Computed values

[HISS] tetragonal Ag1 Au1 Er1 (I4mm): theoretical bandgap = 0.00 eV
[DFT (PBEsol)] tetragonal Al1 Ga2 Mn5 (I4/mmm) (remark: not the ground state): atomic volume = 12.2 Å^3/atom